orthorhombic CoIn2Ir3Zr2 [C222, no. 21] / rev-vdW-DF2 / density of states within about 0.2 eV of the Fermi level: 0.328 states/eV per atom
FeB-type SiTi, +0.8% biaxial strain in the (100) plane / HSE06 / density of states within about 0.2 eV of the Fermi level: 0.184 states/eV per atom / energy relative to the unstrained cell: 1.800 meV/atom / mean in-plane stress, positive in tension: 2.412 GPa